DFT results

1. amorphous HfO2 with 6.7 OH per nm², reaction [C6H6N]* + Hf(OiPr)4 → OiPr* + [C6H6N]Hf(OiPr)3 (Hf(OiPr)4 = tetraisopropoxohafnium) at a full inhibitor layer of aniline (bound by aniline + OH* → C6H6N* + H2O; 4.2 per nm²), 1.19 nm² cell: r²SCAN+rVV10 (remark: not checked against measurements; crowded by its periodic images; from a constrained structure, not a true saddle; one patch of a glass that a learned potential made) activation barrier relative to the adsorbed state 1.62 eV
2. clean copper (111) surface, reaction CoCp(CO)2 → Co(C5H5)(CO)* + CO* (CoCp(CO)2 = dicarbonyl(cyclopentadienyl)cobalt) at a full inhibitor layer of butanethiol (bound by BuSH → C4H9S* + ½ H2; 6.1 per nm²), 1.48 nm² cell: r²SCAN+rVV10 (remark: not checked against measurements; the inhibitors move aside, over an unknown barrier; the top may be a constrained point on the way into the layer) transition-state level, with the zero of energy at the separated reactants 4.92 eV, shift of the transition-state energy by the inhibitor, inhibited less uninhibited surface, each at its best site 5.99 eV
3. bare W(110), H2 adsorbed on a full inhibitor layer of CF3COOH (bound by CF3COOH → C2OF3* + O* + ½ H2; 3.4 per nm²), 1.48 nm² cell: r²SCAN+rVV10 shortest H–W distance between the molecule and the surface (H in the molecule, W in the surface) 1.90 Å, largest adsorption-induced H–H bond stretch in the molecule 15 %, net Bader charge on the adsorbed molecule -0.08 e
4. clean TiN(100) surface, reaction [C7H8N]* + Ru(tmm)(CO)3 → [C7H8N]Ru(tmm)(CO)2* + CO (Ru(tmm)(CO)3 = tricarbonyl(trimethylenemethane)ruthenium) at a full inhibitor layer of p-toluidine (bound by toluidine → C7H8N* + ½ H2; 5.6 per nm²), less one molecule per cell,, 1.78 nm² cell: r²SCAN+rVV10 (remark: not checked against measurements; from a constrained structure, not a true saddle; its electronic state is in doubt) activation barrier relative to the adsorbed state 9.24 eV
5. amorphous SiO2 with 4.1 OH nm⁻² after the reaction O-H* + WCl5 → O-WCl4* + HCl, reaction WCl4* + H2 → WHCl3* + HCl, 1.45 nm² cell, gas at 10 Pa: transition-state theory on r²SCAN+rVV10 (remark: not checked against measurements; one patch of a glass that a learned potential made; the precursor's own reaction is doubtful; the saddle may be that of another motion; the slab has a lower form) activation energy of the reaction from the adsorbed state, from the local Arrhenius slope at 250 °C 1.00 eV, base-10 logarithm of the Arrhenius A factor for reaction from the adsorbed precursor state in s⁻¹ at 250 °C 11.4, decadic logarithm of the rate coefficient in s⁻¹ for reaction out of the adsorbed state at 250 °C 1.8, log10 of the back-reaction rate constant in s⁻¹ at 250 °C 12.4, log10 of the reactive sticking coefficient at 250 °C -11.8
6. clean ruthenium (0001) surface, tetrakis(dimethylamido)hafnium adsorbed on a full inhibitor layer of 1-octanethiol (bound by OctSH → C8H17S* + ½ H2; 5.7 per nm²), less one molecule per cell,, 1.57 nm² cell: r²SCAN+rVV10 (remark: the reference layer relaxed to a lower form) nearest-neighbor distance from the molecule's Hf to inhibitor H 3.10 Å, height of the precursor Hf atom above the topmost heavy atom of the undisturbed layer 3.4 Å, net Bader charge on the adsorbed molecule 0.02 e
7. wurtzite CoO(0001) with 5.7 bridging OH per nm² (a model of cobalt's native oxide), reaction Ru(tmm)(CO)3 → C7H5O3Ru* + H* (by C-H scission, and then H2O leaves to the gas; Ru(tmm)(CO)3 = tricarbonyl(trimethylenemethane)ruthenium) at a full inhibitor layer of butylphosphonic acid (bound by BuPO3H2 → PC4H10O3* + H*; 2.8 per nm²), less one molecule per cell,, 1.40 nm² cell: optB88-vdW//r²SCAN+rVV10 (remark: not checked against measurements; this method nearly closes the oxide's gap) energy change of reaction from isolated reactants to adsorbed products 0.00 eV, reaction energy between isolated reactants and isolated products 0.69 eV
8. amorphous Si3N4 with 4.3 NH2 and 4.3 NH per nm², bis(ethylcyclopentadienyl)ruthenium adsorbed on a full inhibitor layer of phenol (bound by phenol → C6H5O* + H*; 1.7 per nm²), 1.16 nm² cell, gas at 10 Pa: transition-state theory on r²SCAN+rVV10 (remark: not checked against measurements; one patch of a glass that a learned potential made; the slab has a lower form; with estimated vibrations) lg θ_eq for molecular adsorption at 250 °C, with no reactions considered -4.9